Y6WO12 (R-3) by HSE06+BSE (remark: doubtful: the result may have an error that comes from the set-up or the analysis) -> energy of the lowest bright exciton 4.011 eV
AgC6F5 (Cmcm), +3.38% [001]/[100] shear strain by G0W0+BSE -> energy of the lowest bright exciton 4.102 eV, refractive index at 589 nm with excitons 1.832
O2BrF (Cc), at 1 gigapascals by HSE06+BSE (remark: doubtful: the result may have an error that comes from the set-up or the analysis) -> energy of the lowest bright exciton 2.792 eV